Simulation summary

| formula | space group | method | remark | magnetic moment per atom [μB per atom] |
|---|---|---|---|---|
| tetragonal Mg3Ni2Mn | No. 123 | PBEsol | not the ground state | 0.00 |